First-principles data

We ran HSE06-D3(BJ)//r2SCAN+rVV10 on the reaction Al* + 3 F* + CH3OH(g) → Al vacancy + AlF2(OCH3)(g) + HF(g) at a top Al atom (originally bonded to 2 O and 2 F) on amorphous Al2O3 with 7.2 F per nm² (1.11 nm² cell) (remark: r2SCAN+rVV10 missed its lab check on which materials etch; one patch of a glass that a learned potential made; the surface is metastable, as it has a lower form) and found that its net reaction energy per atom removed is 3.67 eV.

When the reaction Hf* + 4 Htfac(g) → Hf vacancy holding 4 H + Hf(tfac)4(g) (tfac = trifluoroacetylacetonate) at a top Hf atom (originally bonded to 6 O) on bare monoclinic HfO2(-111) (1.31 nm² cell) is calculated with ωB97M-V//r2SCAN+rVV10 (remark: r2SCAN+rVV10 missed its lab check on which materials etch), the net reaction energy per atom removed is -2.97 eV.

When the etch reaction 1/2 La2O3(s) + 3 Hacac(g) → La(acac)3(g) + 1.5 H2O(g) of La₂O₃(s) [P-3m1] is calculated with RPBE//r2SCAN+rVV10 (remark: only r2SCAN+rVV10 has a lab check's verdict), the net reaction energy per atom removed is -0.94 eV.

When the etch reaction LaF3(s) + 2 HI(g) → LaFI2(g) + 2 HF(g) of bulk LaF3 [P-3c1] is calculated with RPBE//r2SCAN+rVV10 (remark: only r2SCAN+rVV10 has a lab check's verdict), the net reaction energy per atom removed is 2.61 eV.

When the reaction Mg* + 2 Cl* + 2 HI(g) → Mg vacancy + MgI2(g) + 2 HCl(g) at a top Mg atom (originally bonded to 5 Cl) on (10-14) surface of MgCl₂ (1.56 nm² cell) is calculated with RPBE//r2SCAN+rVV10 (remark: r2SCAN+rVV10 missed its lab check on which materials etch), the net reaction energy per atom removed is 1.85 eV.

When the etch reaction 1/2 Ga2O3(s) + 3 Hacac(g) → Ga(acac)3(g) + 1.5 H2O(g) of Ga₂O₃(s) [C2/m] is calculated with HSE06-D3(BJ)//r2SCAN+rVV10 (remark: only r2SCAN+rVV10 has a lab check's verdict), the net reaction energy per atom removed is 0.08 eV.

We ran rev-vdW-DF2//r2SCAN+rVV10 on the reaction Zr* + 4 F* + CH4(g) → ZrF3(CH3)(g) + HF(g) at the added Zr atom (originally bonded to 6 F) on (100) surface of β-ZrF₄ with one ZrF₄ unit added (1.54 nm² cell) (remark: r2SCAN+rVV10 missed its lab check on which materials etch) and found that its net reaction energy per atom removed is 3.67 eV.

When the etch reaction CoCl2(s) + 2 C2H6(g) → Co(C2H5)2(g) + 2 HCl(g) of CoCl₂(s) [R-3m] is calculated with ωB97M-V//r2SCAN+rVV10 (remark: only r2SCAN+rVV10 has a lab check's verdict; another spin state is close in energy), the net reaction energy per atom removed is 6.68 eV.

We ran RPBE//r2SCAN+rVV10 on the reaction Al* + 3 F* + NMe3(g) → AlF3(NMe3)(g) at the added Al atom (originally bonded to 5 F) on α-AlF₃ (01-12) surface with one additional AlF₃ unit on it (1.92 nm² cell) (remark: not checked against measurements) and found that its net reaction energy per atom removed is 0.31 eV.

We ran r2SCAN+rVV10 on the reaction Ga* + 3 F* + Al(CH3)3(g) → Ga vacancy + GaF2(CH3)(g) + AlF(CH3)2(g) at a top Ga atom (originally bonded to 5 F) on GaF₃(01-12), fivefold site (2.01 nm² cell) (remark: this method missed its lab check on which materials etch) and found that its net reaction energy per atom removed is 3.14 eV.

When the reaction In* + 3 F* + 2 HNMe2(g) → In vacancy + InF(NMe2)2(g) + 2 HF(g) at a top In atom (originally bonded to 6 F) on (01-12) surface of InF₃ (1.17 nm² cell) is calculated with RPBE//r2SCAN+rVV10 (remark: r2SCAN+rVV10 missed its lab check on which materials etch), the net reaction energy per atom removed is 4.47 eV.

We ran HSE06-D3(BJ)//r2SCAN+rVV10 on the reaction Hf* + 4 F* + 3 HI(g) → Hf vacancy + HfFI3(g) + 3 HF(g) at a top Hf atom (originally bonded to 6 F) on (100) surface of HfF₄ (1.52 nm² cell) (remark: r2SCAN+rVV10 missed its lab check on which materials etch) and found that its net reaction energy per atom removed is 3.88 eV.